[r2SCAN+rVV10] MnSnS3 (Pnma, orthorhombic): root-mean-square displacement of Mn along one axis at 0 K = 0.044 Å, root-mean-square displacement of Sn along one axis at 0 K = 0.049 Å, root-mean-square displacement of S along one axis at 0 K = 0.054 Å
[r2SCAN+rVV10] Ni2SbTe2 (P6_3/mmc, hexagonal): root-mean-square displacement of Ni along one axis at 0 K = 0.043 Å, root-mean-square displacement of Sb along one axis at 0 K = 0.036 Å, root-mean-square displacement of Te along one axis at 0 K = 0.037 Å
[r2SCAN+U] Sr2InWO6 (P2_1/c, monoclinic): root-mean-square displacement of Sr along one axis at 0 K = 0.041 Å, root-mean-square displacement of In along one axis at 0 K = 0.031 Å, root-mean-square displacement of W along one axis at 0 K = 0.026 Å, root-mean-square displacement of O along one axis at 0 K = 0.059 Å
[r2SCAN] Zr6O (P-31m, trigonal): root-mean-square displacement of Zr along one axis at 0 K = 0.037 Å, root-mean-square displacement of O along one axis at 0 K = 0.054 Å
[r2SCAN] NbSb2 (C2/m): root-mean-square displacement of Nb along one axis at 0 K = 0.033 Å, root-mean-square displacement of Sb along one axis at 0 K = 0.034 Å
[r2SCAN] orthorhombic Ru2Si3: root-mean-square displacement of Ru along one axis at 0 K = 0.029 Å, root-mean-square displacement of Si along one axis at 0 K = 0.049 Å
[r2SCAN+rVV10] Ca2MgAs2 (Cmc2_1, orthorhombic): root-mean-square displacement of Ca along one axis at 0 K = 0.054 Å, root-mean-square displacement of Mg along one axis at 0 K = 0.057 Å, root-mean-square displacement of As along one axis at 0 K = 0.044 Å
[r2SCAN+rVV10] TaF5 (C2/m, monoclinic): root-mean-square displacement of Ta along one axis at 0 K = 0.035 Å, root-mean-square displacement of F along one axis at 0 K = 0.068 Å
[r2SCAN] AgRh(PO4)2 (P-1, triclinic): root-mean-square displacement of Ag along one axis at 0 K = 0.041 Å, root-mean-square displacement of Rh along one axis at 0 K = 0.030 Å, root-mean-square displacement of P along one axis at 0 K = 0.040 Å, root-mean-square displacement of O along one axis at 0 K = 0.058 Å
[r2SCAN] SrMg2(PO4)2 (P-3, trigonal): root-mean-square displacement of Sr along one axis at 0 K = 0.045 Å, root-mean-square displacement of Mg along one axis at 0 K = 0.053 Å, root-mean-square displacement of P along one axis at 0 K = 0.043 Å, root-mean-square displacement of O along one axis at 0 K = 0.065 Å
[r2SCAN] BaBiPtO6 (P312, trigonal): root-mean-square displacement of Ba along one axis at 0 K = 0.041 Å, root-mean-square displacement of Bi along one axis at 0 K = 0.032 Å, root-mean-square displacement of Pt along one axis at 0 K = 0.030 Å, root-mean-square displacement of O along one axis at 0 K = 0.062 Å
[r2SCAN] Mg2Sc3CrS8 (R-3m, rhombohedral): root-mean-square displacement of Mg along one axis at 0 K = 0.058 Å, root-mean-square displacement of Sc along one axis at 0 K = 0.048 Å, root-mean-square displacement of Cr along one axis at 0 K = 0.044 Å, root-mean-square displacement of S along one axis at 0 K = 0.051 Å